{"formula": "Ge1 Pb1 S1 Se2 Sn1", "sg": "#38", "xc": "r2SCAN", "enthalpy of formation [eV atom⁻¹]": -0.4}
{"formula": "As7 In8 P1", "sg": "#160", "xc": "LDA", "remark": "doubtful: it includes the strain energy of another functional's geometry", "enthalpy of formation [eV atom⁻¹]": -0.2}
{"formula": "C6 Si3 Ta1 Zr2", "sg": "#156", "xc": "PET-MAD-S 1.6 (machine-learned potential)", "enthalpy of formation [eV atom⁻¹]": -0.1}
{"formula": "palladium copper sulfide (PdCuS2)", "sg": "#53", "xc": "PET-OMAD-S (machine-learned potential)", "enthalpy of formation [eV atom⁻¹]": -0.3}
{"formula": "HgZnSn2Bi4", "sg": "I-4", "xc": "SevenNet-l3i5 (machine-learned potential)", "enthalpy of formation [eV atom⁻¹]": 0.1}
{"formula": "zirconium aluminum carbide (Zr3AlC)", "sg": "#221", "xc": "r2SCAN", "enthalpy of formation [eV atom⁻¹]": -0.6}
{"formula": "PtNi2Al intermetallic", "sg": "#119", "xc": "r2SCAN", "enthalpy of formation [eV atom⁻¹]": -0.5}
{"formula": "Cd1 Hg2 Se1 Te2", "sg": "#8", "xc": "PET-OMat-S (machine-learned potential)", "enthalpy of formation [eV atom⁻¹]": -0.3}
{"formula": "As4 In5 Sb1", "sg": "#119", "xc": "r2SCAN", "enthalpy of formation [eV atom⁻¹]": -0.3}
{"formula": "As8 B2 Ga5 In1", "sg": "#160", "xc": "r2SCAN+SOC", "enthalpy of formation [eV atom⁻¹]": -0.2}
{"formula": "molybdenum(III) fluoride", "sg": "#167", "xc": "RPA@r2SCAN", "remark": "not the ground state", "enthalpy of formation [eV atom⁻¹]": -2.3}
{"formula": "C3 Si2 Zr1", "sg": "#44", "xc": "r2SCAN-L", "enthalpy of formation [eV atom⁻¹]": -0.1}
{"formula": "Ca2 F1 In1 O3", "sg": "#129", "xc": "HSE06", "enthalpy of formation [eV atom⁻¹]": -2.6}
{"formula": "MnCoNiIn intermetallic", "sg": "#216", "xc": "RPA@PBEsol", "remark": "doubtful: it includes the strain energy of another functional's geometry", "enthalpy of formation [eV atom⁻¹]": -0.1}
{"formula": "Nb10ReNi intermetallic", "sg": "#139", "xc": "MACE-MPA-0 (machine-learned potential)", "enthalpy of formation [eV atom⁻¹]": -0.1}
{"formula": "magnesium silver boride (Mg2Ag6B)", "sg": "#225", "xc": "PET-MAD-S 1.6 (machine-learned potential)", "enthalpy of formation [eV atom⁻¹]": 0.1}